Formula & Space group & System & Method & Remark & Result \\
\hline
beta-GaSe & - & [1$\bar{1}$00] axis strained uniaxially by -1.5% & rVV10 & - & E(ε) − E(0) 1.441 meV per atom; tension-positive uniaxial stress -1.200 GPa \\
SrCa2Ag & P4mm & - & LDA & - & E$_f$ -0.14 eV/atom \\
AsBa$_2$PZn & Ima2, No. 46 & - & PBEsol & - & VRH shear modulus G 21.33 GPa; Young's modulus (Voigt–Reuss–Hill average) 54.99 GPa; highest phonon frequency at q = 0 for the cell used in the calculation 248.6 cm-1; enthalpy of mixing ΔH$_{mix}$ from the Ibam end members Ba$_2$ZnAs$_2$ and Ba$_2$ZnP$_2$ 3.161 meV per atom; Poisson's ratio (Hill) 0.289; longitudinal sound velocity v$_l$ (polycrystalline) 3.722 km/s \\
AsNbPTa & Pmm2, No. 25 & - & r²SCAN & - & volume 16.7 Å3/atom \\
MgCd2Zn3Se6 & Pmm2 & - & PET-OMAD-S+D3(BJ) (machine-learned potential) & - & volume 24.0 Å3/atom \\
Mg3ZnSe3Te & Pm & - & HISS & - & volume 26.9 Å3/atom \\
LaMn$_2$Os$_2$P$_4$Y & C222, No. 21 & - & PBEsol & without LO-TO splitting & top zone-centre optical mode 462 cm-1 \\
ScO2 & C2/m & +3% uniaxial strain along [100] & HSE06 & - & unit-cell parameter a 6.749 angstrom; b 3.333 angstrom; length of lattice vector c 5.682 angstrom; density ρ 4.016 g/cm3; average nearest-neighbor distance 1.871 angstrom; shortest center-to-vertex distance in the O coordination polyhedron 1.427 angstrom \\